Na6VO5Br (F-43m); HSE06 hybrid DFT; computed band gap 4.12 eV
CoH (P6_3/mmc); r2SCAN meta-GGA; volume 6.2 Å³ per atom
Cr3AlB4 (Pmmm); GGA-PBE; energy of formation -0.45 eV per atom
LuTaN2 (Fm-3m); r2SCAN meta-GGA; computed least direct gap 0.62 eV